First-principles data

Within DFT-PBEsol, the (110) surface of TaNi2Al (space group Fm-3m) (12.6 Å film) is found to have a density of states within about 0.2 eV of the Fermi level of 0.645 states/eV per atom. Within PBEsol+DMFT, the (100) surface of Co4PtNi8 (space group C2/m) (3.9 Å film) is found to have a largest lasting moment of a d shell in the paramagnet of 1.701 μB, a largest instantaneous moment of a d shell of 1.906 μB and a mass enhancement of the quasiparticles of 4.890.